Computed values

Crystal & Symmetry & System & Method & Remark & Result \\
\hline
defect chalcopyrite Al2HgS4 & - & v_Al⁰ (site 1 of 2), simulation box of 35 atoms & HSE & - & calculated largest E_g near the Fermi energy 1.530 eV; calculated occupied-unoccupied gap 0.275 eV; total magnetic moment per cell 1 μB; largest single-site spin moment (m_max) 0.518 μB \\
V2FePt6 & P-62m & (10-10) surface, 6.4 Å film & GGA-PBEsol & not the ground state; doubtful: the cells may be in different spin or electronic states, so their differences needn't come from the stated change & magnetic moment 0.50 μB per atom \\
Ga7P3AsSb3 & P1 & v_P⁰ (site 1 of 3), simulation box of 42 atoms & r²SCAN & - & average outward movement of the atoms coordinating the defect site -0.129 angstrom; maximum atomic displacement in the host lattice 0.606 angstrom \\
Ga5Al3N5P3 & P3m1 & Ge substituting for Ga (site 4 of 5), 1 in 15 & GGA-PBEsol & - & near-Fermi-level density of states (DOS, window half-width ≈ 0.4 eV) 0.120 states/eV per atom \\
Mo4Ta5 & I4/mmm & - & EAM (force field) & - & c44 98.75 GPa; Hill-averaged Poisson ratio 0.327; polycrystalline longitudinal sound velocity 4.856 km/s; polycrystalline shear wave velocity 2.460 km/s; Debye characteristic temperature from elastic data 320.4 K \\
Pt2Fe & P-62m & (10-10)-oriented surface, 6.4 Å thick film & HSE & - & magnetic moment 1.38 μB per atom \\
Ni3Co4 & Immm & (110)-oriented surface, 6.0 Å thick film & GGA-PBEsol & - & surface energy σ 2.43 J/m² \\
Ti2Nb3Ge3 & P63/mcm & Sc substituting for Ti, 1 in 8 & HISS & doubtful: the cells may differ in a second way, such as a distortion that only some of them made, so their differences needn't come from the stated change & near-Fermi-level density of states (DOS, window half-width ≈ 0.4 eV) 0.502 states/eV per atom \\
MnTlCs2Cl6 & Fm-3m & (110)-oriented surface, 7.5 Å thick film & LDA & - & ionization potential 5.56 eV \\
EuIrSn2 & Cmcm & - & CHGNet 0.3.0 (machine-learned potential) & - & mean atomic volume 24.1 Å³/atom \\
CdRb2Ge & Cmcm & Sn_Ge, 1 in every 8 substituted & r²SCAN & - & substitutional energy -0.32 eV \\
AlAgYLa & F-43m & - & GGA-PBEsol & - & near-Fermi-level density of states (DOS, window half-width ≈ 0.4 eV) 0.929 states/eV per atom \\
Fe2Ti2Ba2As4O & Fmmm & - & N12 & - & near-Fermi-level density of states (DOS, window half-width ≈ 0.4 eV) 0.686 states/eV per atom \\
YLaSi2O7 & C2 & - & r2SCANh & doubtful: it includes the strain energy of another functional's geometry & alloy formation enthalpy from the C2/m parent compounds Y2Si2O7 and La2Si2O7 -3.094 meV/atom \\
NbK3O2S2 & Fmm2 & (110)-oriented surface, 6.9 Å thick film & HSE & - & surface energy σ 0.26 J/m² \\
In5ZnTe8 & C2 & F_i⁰, pure-element reservoirs, 28-atom supercell & GGA-PBEsol & - & formation energy -3.63 eV \\
Hf3NbAl2C2 & P3m1 & - & r²SCAN & - & a 3.213 angstrom; unit cell dimension c 14.29 angstrom; volumetric mass density 9.181 g/cc; mean distance to the closest neighbouring atom 2.414 angstrom; smallest interatomic separation 2.222 angstrom \\
Sr2CeO4 & Pbam & (100) surface, 9.1 Å film & HSE & - & mean distance to the closest neighbouring atom 2.273 angstrom; distance between the top and bottom atomic planes of the slab 8.403 angstrom; smallest interatomic separation 2.062 angstrom \\
Pd3Rb2S4 & Fddd & (010)-oriented surface, 10.7 Å thick film & MACE-MPA-0 (machine-learned potential) & - & surface energy σ 0.67 J/m² \\
Ga2S2Te & I41md & - & HSE & - & mean atomic volume 26.2 Å³/atom \\
ordered CaAuP0.5Sb0.5 & P3m1 & Te_Sb, 1 in every 9 substituted & vdW-DF-C09 & doubtful: it includes the strain energy of another functional's geometry & substitutional energy -0.68 eV \\
Pb3SSeTe & P21/m & (010) surface, 8.7 Å film & r2SCAN+rVV10 & doubtful: it includes the strain energy of another functional's geometry & surface energy σ 0.36 J/m² \\
MgBeSn2As4 & I-4 & Ag substituting for Mg, 1 in 4 & r2SCAN+rVV10 & - & calculated largest E_g near the Fermi energy 0.547 eV; calculated occupied-unoccupied gap 0.000 eV \\
Ru2LaP2 & I4/mmm & (101)-oriented surface, 3.8 Å thick film & r²SCAN & doubtful: it includes the strain energy of another functional's geometry & surface energy σ 1.65 J/m² \\